Simulation summary

formula & space group & theory & result \\
\hline
Sc₄AgAl₁₂ & #229 & r²SCAN & absorptive part of the interband relative permittivity at 3 eV 20; absorptive part of the interband relative permittivity at 5 eV 9.6 \\
Ti₈CO₃ & #12 & r²SCAN & absorptive part of the interband relative permittivity at 0.5 eV 37; absorptive part of the interband relative permittivity at 0.75 eV 29; absorptive part of the interband relative permittivity at 1 eV 29; absorptive part of the interband relative permittivity at 1.25 eV 26; absorptive part of the interband relative permittivity at 1.5 eV 24; absorptive part of the interband relative permittivity at 2 eV 18 \\